Simulation summary

Cd4Al6O12Se [I-43m] by r²SCAN => nearest neighbours (Al–O) 1.75 Å, nearest neighbours (Cd–O) 2.21 Å, nearest neighbours (Cd–Se) 2.64 Å
MgPt6Bi [P4/mmm, No. 123] by r²SCAN => nearest neighbours (Mg–Pt) 2.77 Å, nearest neighbours (Pt–Pt) 2.77 Å, nearest neighbours (Pt–Bi) 2.84 Å
SrSn2Se4 [Pnma, No. 62] by r2SCAN+rVV10 => nearest neighbours (Sn–Se) 2.51 Å, nearest neighbours (Sr–Se) 3.05 Å
Mg2PtGaO6 [R3, No. 146] by r²SCAN => nearest neighbours (Ga–O) 1.93 Å, nearest neighbours (Pt–O) 1.98 Å, nearest neighbours (Mg–O) 2.01 Å
Ta2AuZn [Cmm2, No. 35] by r²SCAN => nearest neighbours (Au–Zn) 2.71 Å, nearest neighbours (Ta–Zn) 2.77 Å, nearest neighbours (Ta–Ta) 2.82 Å
ordered Rb0.5Li0.5PmSe2 [Cmcm, No. 63] by r2SCAN+rVV10 => nearest neighbours (Li–Se) 2.49 Å, nearest neighbours (Pm–Se) 2.91 Å, nearest neighbours (Rb–Se) 3.38 Å
Mg6Pd5Pt [Cmmm, No. 65] by r²SCAN => nearest neighbours (Mg–Pt) 2.71 Å, nearest neighbours (Mg–Pd) 2.72 Å
Eu2TiF8 [C2/m, No. 12] by r²SCAN => nearest neighbours (Ti–F) 1.87 Å, nearest neighbours (Eu–F) 2.37 Å
NbNiCu [Immm, No. 71] by r²SCAN => nearest neighbours (Cu–Cu) 2.41 Å, nearest neighbours (Ni–Cu) 2.41 Å, nearest neighbours (Nb–Nb) 2.58 Å
Zr6CuSe2 [P-62m, No. 189] by r²SCAN => nearest neighbours (Zr–Cu) 2.62 Å, nearest neighbours (Zr–Se) 2.84 Å
LaAu2AlSn [P4/nmm, No. 129] by r²SCAN => nearest neighbours (Au–Al) 2.58 Å, nearest neighbours (Au–Sn) 2.68 Å, nearest neighbours (La–Sn) 3.42 Å
EuCuP2O7 [P-1, No. 2] by r2SCAN+U => nearest neighbours (P–O) 1.49 Å, nearest neighbours (Cu–O) 2.03 Å, nearest neighbours (Eu–O) 2.38 Å
MgCO3 (magnesium carbonate) [P321, No. 150] by r²SCAN => nearest neighbours (C–O) 1.28 Å, nearest neighbours (Mg–O) 2.10 Å
BaPdIn4 [Pmma, No. 51] by r²SCAN => nearest neighbours (Pd–In) 2.63 Å, nearest neighbours (Ba–Pd) 3.47 Å
Nb2Ge [I4/mcm, No. 140] by r²SCAN => nearest neighbours (Ge–Ge) 2.66 Å, nearest neighbours (Nb–Ge) 2.68 Å
SrCoIrGe2 [I-4m2, No. 119] by r²SCAN => nearest neighbours (Co–Ge) 2.41 Å, nearest neighbours (Ir–Ge) 2.41 Å, nearest neighbours (Sr–Ge) 3.26 Å
Ti8Si [I4/mmm, No. 139] by r²SCAN => nearest neighbours (Ti–Si) 2.78 Å, nearest neighbours (Ti–Ti) 2.78 Å
CsRbNaF3 [P21/m, No. 11] by r²SCAN => nearest neighbours (Na–F) 2.26 Å, nearest neighbours (Rb–F) 2.78 Å, nearest neighbours (Cs–F) 2.95 Å
PtCu4Au2 [I4/mmm, No. 139] by r²SCAN => nearest neighbours (Cu–Au) 2.63 Å, nearest neighbours (Pt–Cu) 2.63 Å
LaPdAs2 [Cmcm] by r²SCAN => nearest neighbours (Pd–As) 2.50 Å, nearest neighbours (La–As) 3.16 Å
HfIrSn [P-62m] by r²SCAN => nearest neighbours (Ir–Sn) 2.69 Å, nearest neighbours (Hf–Ir) 2.88 Å
Li4Co3V(PO4)4 [Pm, No. 6] by r2SCAN+U => nearest neighbours (P–O) 1.52 Å, nearest neighbours (Co–O) 2.05 Å, nearest neighbours (Li–O) 2.07 Å, nearest neighbours (V–O) 2.12 Å
CaMg3Ge2 [C2/m, No. 12] by r²SCAN => nearest neighbours (Mg–Ge) 2.62 Å, nearest neighbours (Ca–Ge) 3.25 Å
SrTeS3 [P21/m, No. 11] by r2SCAN+rVV10 => nearest neighbours (Te–S) 2.36 Å, nearest neighbours (Sr–S) 2.97 Å
CsK2CdI5 [I4/mcm, No. 140] by r2SCAN+rVV10 => nearest neighbours (Cd–I) 2.78 Å, nearest neighbours (K–I) 3.48 Å, nearest neighbours (Cs–I) 4.03 Å
MgScS2 [R-3m, No. 166] by r²SCAN => nearest neighbours (Mg–S) 2.58 Å, nearest neighbours (Sc–S) 2.63 Å
Zr2Co2Ir2ZnIn [P-4m2, No. 115] by r²SCAN => nearest neighbours (Co–Zn) 2.70 Å, nearest neighbours (Zr–Co) 2.70 Å, nearest neighbours (Zr–Ir) 2.71 Å, nearest neighbours (Ir–In) 2.76 Å
Ba6IrGa [Pm] by r²SCAN => nearest neighbours (Ir–Ga) 2.50 Å, nearest neighbours (Ba–Ir) 2.94 Å, nearest neighbours (Ba–Ga) 3.41 Å, nearest neighbours (Ba–Ba) 3.75 Å
Ba2Ag4Ga3Ge [P-4m2, No. 115] by r²SCAN => nearest neighbours (Ag–Ga) 2.66 Å, nearest neighbours (Ag–Ge) 2.72 Å, nearest neighbours (Ba–Ga) 3.49 Å
SrCu8Zn4 [I4/mmm, No. 139] by r²SCAN => nearest neighbours (Zn–Zn) 2.43 Å, nearest neighbours (Cu–Cu) 2.46 Å, nearest neighbours (Cu–Zn) 2.49 Å, nearest neighbours (Sr–Cu) 3.12 Å
CoPtAl2 [P4/mmm, No. 123] by r²SCAN => nearest neighbours (Co–Al) 2.49 Å, nearest neighbours (Pt–Al) 2.64 Å
Rb4Cl3F [Cmmm, No. 65] by r2SCAN+rVV10 => nearest neighbours (Rb–F) 2.94 Å, nearest neighbours (Rb–Cl) 3.17 Å